Crystal & Symmetry & Functional & Average volume per atom [Å3/atom] \\
\hline
cubic Si$_{4}$Ge$_{3}$C & P-43m & DFT (PBE) & 18.6 \\